O on the N site (O_N) in ScZr₄N₄ (space group I4/m) (1 of 16 replaced) was studied in r2SCAN meta-GGA, where its DOS within ~0.4 eV of E_F equals 0.370 states/eV per atom.
Within DFT (PBEsol), a neutral Ni-on-Sn antisite (next to 7 Ni) in Ni7Sn8 (space group P2/m) (30-atom cell) is found to have a DOS within ~0.4 eV of E_F of 0.559 states/eV per atom.
Within r2SCAN+rVV10, Sb substituting for Si (site 5 of 5) in VMo4Si10 (space group I4/mmm) (5% Sb) is found to have a DOS within ~0.4 eV of E_F of 0.170 states/eV per atom.
Within HISS, a neutral Rh-on-Au antisite (Rh_Au) (14-fold site) in Ca₄RhAu₃ (space group R3̄m) (32 atoms per supercell) is found to have a DOS within ~0.4 eV of E_F of 0.346 states/eV per atom.
Within DFT (PBEsol), BaIr₂B₂ (space group I4/mmm) is found to have a DOS within ~0.4 eV of E_F of 0.278 states/eV per atom.
Within DFT (PBEsol), FeCo₆Ni₅ (space group Immm) is found to have a DOS within ~0.4 eV of E_F of 1.140 states/eV per atom, a degree of spin polarisation around E_F of -63.08 %, a G_VRH of 113.7 GPa, a Young's modulus E in the Hill approximation of 293.2 GPa, a maximum site-projected spin moment of 2.527 μB and a VRH Poisson's ratio of 0.289.
Within DFT (PBEsol), ordered Hf₀.₂₅Ti₀.₇₅Si (space group Pmc2₁) is found to have a DOS within ~0.4 eV of E_F of 0.378 states/eV per atom.
Within r2SCAN+SOC, Pt on the Au site (Pt_Au) in Sr₈RhAu₂ (space group C2/m) (1 of 6 replaced) is found to have a DOS within ~0.4 eV of E_F of 0.635 states/eV per atom.
Within v2-sregTM, a neutral N vacancy in La2YGaN (space group P4/mmm) (30-atom cell) is found to have a DOS within ~0.4 eV of E_F of 0.671 states/eV per atom.
Neutral interstitial O (Oᵢ) in Ti₄CSb₂P (space group P3̄m1) (32 atoms per supercell) was studied in r2SCAN meta-GGA, where its DOS within ~0.4 eV of E_F equals 0.534 states/eV per atom.
Within r2SCAN meta-GGA, Hf₄C₂SbAs (space group P6̄m2) is found to have a DOS within ~0.4 eV of E_F of 0.412 states/eV per atom.
A neutral Co monovacancy (V_Co) (site 3 of 3) in Fe₁₃Co₃ (space group P4/mmm) (32 atoms per supercell) was studied in r2SCAN meta-GGA, where its DOS within ~0.4 eV of E_F equals 0.558 states/eV per atom, its degree of spin polarisation around E_F equals -51.46 %, its net magnetic moment of the simulation cell (spin only) equals 78.55 μB and its maximum site-projected spin moment equals 2.943 μB.